Simulation summary

crystal, system, theory, remark, result
isolated slab with 6 metal-atom layers built from bulk ferroelectric Pca21 Hf0.5Zr0.5O2 in the (001) orientation, "polar axis c, Hf and Zr in alternate planes, 1×2 cell, with 2 × (OH⁻ added on the positive face and H⁺ added on the negative face), doped with 2 N for O and 1 O vacancy per 53 Å² cell, dopants in the middle layers", r2SCAN+rVV10, not checked against measurements; includes the doped film's leaving its phase, mean number of cations bound to N 4; avg. bond length (N) 2.115 Å; mean net atomic charge of N from Bader analysis -1.66 e; d_min(N–N) 5.14 Å; minimum distance between N and the oxygen vacancy 3.94 Å; mean per-bond change in bond vector at large distances from the dopants 0.35 Å
isolated slab with 6 metal-atom layers built from bulk P21/c HfO2 in the (-111) orientation, "bare, doped with 2 N for O and 1 O vacancy per 44 Å² cell, dopants in the middle layers", r2SCAN+rVV10, not checked against measurements, mean number of cations bound to N 4; avg. bond length (N) 2.125 Å; mean net atomic charge of N from Bader analysis -1.69 e; shortest distance from O vacancy to N 2.23 Å; d_min(N–N) 3.68 Å; mean per-bond change in bond vector at large distances from the dopants 0.03 Å